## Ti2CdPb (Pmmm), Mg substituting for Cd, 1 in 8
r²SCAN results
DOS within ~0.4 eV of E_F: 0.796 states/eV per atom

## W3MoSSe7 (P3m1), Re substituting for W (site 3 of 3), 1 in 9
GGA-PBE results
remark: doubtful
total magnetization of the cell: 0.384 μB
largest atomic spin magnetic moment: 0.111 μB

## tetragonal FeCoNi (#107)
GGA-PBEsol results
elastic stiffness constant C13: 163.8 GPa
elastic stiffness constant C33: 295.9 GPa
elastic stiffness constant C44: 120.9 GPa
largest atomic spin magnetic moment: 2.494 μB
Poisson's ratio (Voigt–Reuss–Hill average): 0.331
experiment: FeCoNi (Fm-3m): Poisson's ratio = 0.35 (polycrystal)

## trigonal Sn2SiGe3 (#156)
rev-vdW-DF2 results
remark: doubtful
DOS within ~0.2 eV of E_F: 0.048 states/eV per atom